## MoAlB MAB phase, (001) surface plane, 10.8 Å film
r²SCAN+rVV10 results
density of states within about 0.2 eV of the Fermi energy: 0.383 states/eV per atom